## Pb5S3SeTe (space group R3m)
DFT-PBEsol results
ΔEf: -0.5 eV per atom

## ZrNb3Co (space group R3m)
MS-PBEl results
remark: doubtful: it includes the strain energy of another functional's geometry
ΔEf: 0.1 eV per atom

## Ca2Mg2SiGe (space group Pmc21)
DFT (r2SCAN) results
ΔEf: -0.6 eV per atom

## K2CaSnO4 (space group P2/m)
DFT (r2SCAN) results
ΔEf: -2.2 eV per atom

## MnB2 (space group Pmmn)
PET-OMat-S (machine-learned potential) results
ΔEf: -0.4 eV per atom
experimental value: MnB2 (P6/mmm): formation enthalpy -94.14 kJ/mol (298 K)

## Sc5Ga3N8 (space group P2/m)
hybrid DFT (HSE06) results
ΔEf: -1.3 eV per atom

## Ag3PTe4 (space group P-43m)
hybrid DFT (HSE06) results
remark: doubtful: it includes the strain energy of another functional's geometry
ΔEf: 0.0 eV per atom

## CsKTl2Se4 (space group I422), I422 order with 33% unlike pairs
hybrid DFT (HSE06) results
ΔEf: -0.7 eV per atom

## CaLiGe (space group P63/mmc)
PET-OMat-S (machine-learned potential) results
ΔEf: -0.5 eV per atom

## NaHS (space group P4/nmm)
DFT (LDA) results
ΔEf: -0.8 eV per atom
experimental value: NaHS (II, R-3m): formation enthalpy -0.817 eV/atom

## Pb3SnSe4 (space group C2/m)
MS0 results
ΔEf: -0.5 eV per atom

## ordered In2.5Ga0.5S4 (space group I-4)
WC results
remark: doubtful: it includes the strain energy of another functional's geometry
ΔEf: -0.5 eV per atom